[r2SCAN ΔSCF] reduced-density amorphous InGaZnO4 (ρ = 4.75 g cm⁻³), In atom (with a share of the trapped electrons; neighbours O at 2.11, 2.18, 2.19 and 2.39 Å; nearest metal In at 2.72 Å; 3.56 Å from the defect) at interstitial H (charge -1; as a hydroxyl; nearest metals Ga at 2.4 Å, Zn at 2.6 Å, In at 2.8 Å, Zn at 3.3 Å and Zn at 3.4 Å) (remark: not checked against measurements; a learned potential made the glass; metals trap two of the electrons, and in HSE06 such forms are almost never as stable as charge +1; includes a lasting rearrangement of the glass; without the cell's charged background, about 0.2 eV higher per unit of positive charge): core-level In 3d binding-energy shift (relative to its element's mean in the defect-free film) = -0.51 eV
[r2SCAN+rVV10] amorphous SiO2 with a methylated surface, used as a model of SiOCH, having 2.8 Si-CH3 and 1.4 OH per square nanometer, inhibitor layer of aniline (bound by aniline → C6H6N* + H*, opening a bond of the surface), 1.45 nm² periodic slab, molecular surface concentration 0.7 nm⁻² (remark: one patch of a glass that a learned potential made; sensitive to the site; the slab may have a lower form; this layer may not form): fraction of the surface covered by the molecules' van der Waals spheres = 0.27, diameter of the widest opening = 9.6 Å, mean height of the molecules' top atoms above the surface = 3.7 Å